{"formula": "cubic Al₃Sc", "sg": "Pm3̄m, cubic", "case": "Ge on Sc's site at the coherent twin boundary on (111), a mirror twin", "xc": "r2SCAN (VASP)", "Bader charge of Ge (on the site nearest the fault plane) [e]": -0.9, "shortest Ge-Al distance (on the site nearest the fault plane) [Å]": 2.832, "displacement of Ge off its site (on the site nearest the fault plane) [Å]": 0.00, "Bader charge of Ge (far from the fault) [e]": -1.0, "shortest Ge-Al distance (far from the fault) [Å]": 2.725, "displacement of Ge off its site (far from the fault) [Å]": 0.21}
{"formula": "mixed OH- and H-terminated Si(100)-(2×1), one of each on every dimer, OH all on one side of the dimer row", "case": "reaction O-H* + SiH2(NEt2)2 → O-SiH2(NEt2)* + HNEt2 (first ligand exchange), 1.18 nm² cell", "xc": "HSE06-D3(BJ)//r2SCAN+rVV10", "remark": "r2SCAN+rVV10 missed its lab check on barriers; crowded by its periodic images", "activation barrier (from the adsorbed state) [eV]": 0.33, "transition-state energy (relative to the separated reactants) [eV]": -0.57, "reverse barrier (from the adsorbed products) [eV]": 0.88}